| compound | symmetry | method | net magnetic moment μ [Bohr magnetons per atom] |
|---|---|---|---|
| Sc₃As₂Te | I4/mmm | r²SCAN | 0.00 |
| monoclinic niobium ditelluride | - | r2SCAN+rVV10 | 0.00 |
| Hf₂TcPd | Fm-3m | r2SCAN+rVV10 | 0.00 |
| Ba2ZnTeO6 | R-3m | HSE06 | 0.00 |